First-principles data

Sc4Mg3Ni (space group P4/mmm, no. 123)
functional: r²SCAN
imaginary part of the interband dielectric function at 0.5 eV: 53
imaginary part of the interband dielectric function at 0.75 eV: 40
imaginary part of the interband dielectric function at 1 eV: 31
imaginary part of the interband dielectric function at 1.25 eV: 24
imaginary part of the interband dielectric function at 1.5 eV: 17
imaginary part of the interband dielectric function at 2 eV: 12

Pd2RhSe4 (space group P-1, no. 2)
functional: r²SCAN
imaginary part of the interband dielectric function at 0.5 eV: 51
imaginary part of the interband dielectric function at 0.75 eV: 39
imaginary part of the interband dielectric function at 1 eV: 28
imaginary part of the interband dielectric function at 1.25 eV: 25
imaginary part of the interband dielectric function at 1.5 eV: 24
imaginary part of the interband dielectric function at 2 eV: 20